Computed values

At the DD-r2SCAN level, the tantalum-barium pair (Ta_Hf–Ba_Hf) in m-HfO2 (ground-state structure at each charge state q) (remark: the spin is unsure; the pair may not be bound; the supercell may bias an open shell's anisotropy; not checked against measurements) shows a linear strain dependence of the formation energy under in-plane biaxial tension on (001), defect charge -3, Fermi level pinned at the valence band edge of -488 meV/% and a dE_f/dε (uniaxial stress ∥ [100], tensile ε > 0, q = -3, E_F = E_VBM) of -261 meV/%.